DFT results

Crystal; Symmetry; Case; Functional; Remark; Result
ordered Na₀.₅Li₀.₅Cl₀.₅Br₀.₅; R3m, no. 160; ε_[0001] = -2.25%, uniaxial; PBE+D3(BJ); doubtful; orientationally averaged effective hole mass (harmonic average) 1.071 m_0
ordered Ga₀.₅Al₀.₅As₀.₅Sb₀.₅; P3m1, no. 156; at 1.5 GPa; CHGNet 0.3.0 (machine-learned potential); -; cell volume per atom 25.6 Å³ per atom